Crystal, Symmetry, Functional, Result
tetragonal AlRh3Ca2Si4, #115, DFT (r2SCAN), interband ε2 (0.5 eV) 94; interband ε2 (0.75 eV) 53; interband ε2 (1 eV) 40; interband ε2 (1.25 eV) 25; interband ε2 (1.5 eV) 17; interband ε2 (2 eV) 9.0
orthorhombic LaPO, #63, DFT (r2SCAN), nearest neighbours (P–P) 2.26 Å; nearest neighbours (La–O) 2.38 Å
monoclinic Ti3Hf2Sb2, #12, DFT (r2SCAN), elastic constant (C44) 80.0 GPa; elastic constant (C55) 56.0 GPa; elastic constant (C66) 91.8 GPa; elastic constant (C15) 17.9 GPa; elastic constant (C25) 9.0 GPa; elastic constant (C35) 2.1 GPa
alpha-Mg2C3, -, GW (G0W0 from r2SCAN), calculated least direct gap 4.18 eV; quasiparticle weight at valence top 0.77; quasiparticle weight at conduction bottom 0.80